Simulation summary

optB88-vdW run on Cs3KLi2La2Cl12 [P-4m2] (remark: doubtful) finished: mean electron effective mass = 7.78 electron masses
r2SCAN+rVV10 run on ordered Ge0.75Si0.25 [P3m1, trigonal], neutral vacant germanium site (site 9 of 9), supercell of 36 atoms finished: calculated gap between filled and empty levels = 0.000 eV
DFT (PBEsol) run on In2AlP2As [P3m1, trigonal], arsenic-site germanium, 1/4 substitution (remark: doubtful: the moment doesn't fit the electron count, so bands are partly filled on this k-mesh) finished: net spin moment of the cell = 0.555 μB, largest spin moment on one atom = 0.107 μB
DFT (PBEsol) run on PtSeTe [P3m1, trigonal], (11-20) slab, 7.8 Å thick finished: mean distance to the nearest neighbour = 2.510 Å, distance between the film's outermost nuclei = 5.998 Å, shortest distance between two atoms = 2.420 Å
PBE+D3(BJ) run on WSTe [P63mc] finished: lattice constant a = 3.319 Å, lattice constant c = 12.84 Å, density = 9.316 g/cm³, mean distance to the nearest neighbour = 2.523 Å, mean spacing of the layers = 6.418 Å
MS2 run on ordered AlSe0.5S0.5 [R3m, rhombohedral] finished: calculated band gap = 1.61 eV
r2SCAN meta-GGA run on Sn2Cu5Te7 [C2, monoclinic] finished: density of states within about 0.4 eV of the Fermi level = 0.252 states/eV per atom
RPBE run on ordered In0.5Al0.5N [P3m1, trigonal] (remark: doubtful: it includes the strain energy of another functional's geometry) finished: formation energy = -0.38 eV per atom